compound & theory & remark & minimum bond length from adsorbed-species titanium to surface nitrogen [Å] & nearest-neighbor distance from adsorbate Ti to surface Ti [Å] & minimum bond length from adsorbed-species bromine to surface titanium [Å] & minimum bond length from adsorbed-species nitrogen to surface titanium [Å] & maximum Ti–Br bond distance in the adsorbate [Å] & intramolecular Br–H bond length of the adsorbed species [Å] \\
\hline
Ti(HBr)(NH2)Br on the mixed nitrogen/titanium-terminated TiN (100) surface & rev-vdW-DF2 & some starts fell apart, so it may be short-lived & 1.92 & 2.78 & 2.81 & 2.22 & 2.61 & 1.56 \\